First-principles data

the reaction SiHCl3* → SiHCl2* + Cl* on Si-terminated tetragonal MoSi2(112) precovered with 6.5 Br per nm², 1.24 nm² cell; harmonic transition-state theory on r2SCAN+rVV10//rev-vdW-DF2 (remark: the same calculation in rev-vdW-DF2 missed its lab check on clean surfaces' barriers; the surface itself rearranges; the layer rearranges into a higher form than its reference, and a lower one may exist; the layer has a lower arrangement that the search missed; the barrier may be too high, as the path starts above the reactants' lowest state; counts from the reactant's rearranged layer; the top may be too high, as its layer is in a higher form than the reactant's); base-10 logarithm of the per-site reverse rate constant in s⁻¹ at 300 °C and unit coverages: -7.4
surface step SiCl$_{3}$OC(CH$_{3}$)(CHC(CH$_{3}$)(O))* → SiCl$_{2}$OC(CH$_{3}$)(CHC(CH$_{3}$)(O))* + Cl* on the Co/Si-terminated CoSi$_{2}$(110) surface; harmonic transition-state theory on optB88-vdW//rev-vdW-DF2 (remark: the same calculation in rev-vdW-DF2 missed its lab check on barriers; DFT didn't follow the whole path); base-10 logarithm of the per-site reverse rate constant in s⁻¹ at 300 °C and unit coverages: 0.8; log10 γ at 300 °C, γ = reaction probability per gas-surface collision: 0.0
O$_{2}$(ad) → 2 O(ad) on the MeCp-precovered Ir(211) surface, 1.6 MeCp per nm², surface cell area 1.82 nm²; harmonic transition-state theory on optB88-vdW//rev-vdW-DF2 (remark: the same calculation in rev-vdW-DF2 missed its lab check on clean surfaces' barriers; no saddle was found on the path); base-10 logarithm of the per-site reverse rate constant in s⁻¹ at 300 °C and unit coverages: -9.7
N$_{2}$O* → N$_{2}$* + O* on ethylbenzene-precovered Mo(110) (1.7 molecules/nm²), 1.75 nm² cell, PhEt: ethylbenzene; harmonic transition-state theory on rev-vdW-DF2 (remark: this method missed its lab check on clean surfaces' barriers; the layer rearranges into a higher form than its reference, and a lower one may exist; the search may have missed a lower arrangement of the layer; no saddle was found on the path); base-10 logarithm of the per-site reverse rate constant in s⁻¹ at 300 °C and unit coverages: -16.6; log10 of the reactive sticking probability at 300 °C, assuming no blocking by the layer: 0.0
the reaction MoN(PF3)* → MoN* + PF3* on Mo/N-terminated β-Mo2N(001); harmonic transition-state theory on RPBE//rev-vdW-DF2 (remark: no saddle was found on the path); base-10 logarithm of the per-site reverse rate constant in s⁻¹ at 300 °C and unit coverages: 13.1
the reaction SiH2I2* → SiHI2* + H* on Ni/Si-terminated NiSi(111) precovered with 8.6 CO per nm², 1.16 nm² cell; harmonic transition-state theory on RPBE//rev-vdW-DF2 (remark: the surface itself rearranges; the layer rearranges into a higher form than its reference, and a lower one may exist; the barrier may be too low, as DFT didn't follow the whole path); base-10 logarithm of the per-site reverse rate constant in s⁻¹ at 300 °C and unit coverages: -2.8; log10 of the reactive sticking probability at 300 °C, assuming no blocking by the layer: -32.9
SiCl$_{3}$F* → SiCl$_{3}$* + F* on the Si/Ti-terminated C54-TiSi$_{2}$(131) surface (lattice parameters a < b < c); harmonic transition-state theory on RPBE//rev-vdW-DF2 (remark: the path may rise further; only an estimate, as no saddle converged; further bonds break past the saddle); base-10 logarithm of the per-site reverse rate constant in s⁻¹ at 300 °C and unit coverages: -5.2; log10 γ at 300 °C, γ = reaction probability per gas-surface collision: -6.9
the reaction SiHCl3* → SiHCl2* + Cl* on Si-terminated tetragonal WSi2(112) precovered with 12.9 O per nm², 1.24 nm² cell; harmonic transition-state theory on RPBE//rev-vdW-DF2 (remark: the surface itself rearranges; may include a further rebuilding of the surface; the barrier may be too low, as DFT didn't follow the whole path); base-10 logarithm of the per-site reverse rate constant in s⁻¹ at 300 °C and unit coverages: -1.7; log10 of the reactive sticking probability at 300 °C, assuming no blocking by the layer: -20.9
reaction Ni(tmeda)Cl2* → Ni(CH3N(CH2)CH2CH2N(CH3)CH3)Cl2* + H* on Al/Ni-terminated NiAl(110), tmeda: tetramethylethylenediamine; harmonic transition-state theory on r2SCAN+rVV10//rev-vdW-DF2 (remark: the same calculation in rev-vdW-DF2 missed its lab check on barriers; may be bound too weakly, as this method favours another spin; the barrier may be too low, as DFT didn't follow the whole path); base-10 logarithm of the per-site reverse rate constant in s⁻¹ at 300 °C and unit coverages: -0.7
CH$_{3}$OH(ads) → CH$_{3}$O(ads) + H(ads) on Ru(0001) at a CH$_{3}$ precoverage of 5.9 nm⁻², surface cell area 1.02 nm²; harmonic transition-state theory on RPBE//rev-vdW-DF2; base-10 logarithm of the per-site reverse rate constant in s⁻¹ at 300 °C and unit coverages: 4.8
adsorbed CH$_{3}$NCH$_{2}$CH(CH$_{3}$)O → adsorbed CH$_{3}$CHCH$_{2}$NCH$_{3}$ + adsorbed O on θ-CuAl$_{2}$(101) with Al/Cu termination; harmonic transition-state theory on rev-vdW-DF2 (remark: this method missed its lab check on barriers; the surface itself rearranges); base-10 logarithm of the per-site reverse rate constant in s⁻¹ at 300 °C and unit coverages: -0.4
CH$_{4}$* → CH$_{3}$* + H* step on Mo$_{3}$Si(110) with Si termination and 7.4 CH$_{3}$ per nm² preadsorbed, surface cell area 1.35 nm²; harmonic transition-state theory on RPBE//rev-vdW-DF2 (remark: the layer rearranges into a lower form than its reference; the layer has a lower arrangement that the search missed; the barrier may be too high, as the path starts above the reactants' lowest state; the layer rearranges into a higher form than its reference, and a lower one may exist); base-10 logarithm of the per-site reverse rate constant in s⁻¹ at 300 °C and unit coverages: 9.3
RhCl(PF3)2* + Si* -> Rh(PF3)2* + SiCl* on Rh (211); harmonic transition-state theory on rev-vdW-DF2 (remark: this method missed its lab check on barriers; a lower path, on which other bonds change too, may exist; the barrier may be far too high, as the path may not begin at the reactant's lowest pose); base-10 logarithm of the per-site reverse rate constant in s⁻¹ at 300 °C and unit coverages: -3.0
the reaction CH3F* → CH3* + F* on Pt(111); harmonic transition-state theory on RPBE//rev-vdW-DF2; base-10 logarithm of the per-site reverse rate constant in s⁻¹ at 300 °C and unit coverages: -2.3; log10 γ at 300 °C, γ = reaction probability per gas-surface collision: -20.8
the reaction SiH2I2* → SiH2I* + I* on Ru/Si-terminated CsCl-type RuSi(110) precovered with 6.2 CO per nm², 0.97 nm² cell; harmonic transition-state theory on rev-vdW-DF2 (remark: this method missed its lab check on clean surfaces' barriers; the saddle has no imaginary mode on a rigid slab); base-10 logarithm of the per-site reverse rate constant in s⁻¹ at 300 °C and unit coverages: -7.0; log10 of the reactive sticking probability at 300 °C, assuming no blocking by the layer: -6.6
reaction Cu(P(CH3)3)(Cp)* → Cu(P(CH3)3)* + (Cp)* on Cu(111); harmonic transition-state theory on RPBE//rev-vdW-DF2 (remark: no saddle, as the path falls straight to the products); base-10 logarithm of the per-site reverse rate constant in s⁻¹ at 300 °C and unit coverages: 8.4; log10 γ at 300 °C, γ = reaction probability per gas-surface collision: -7.2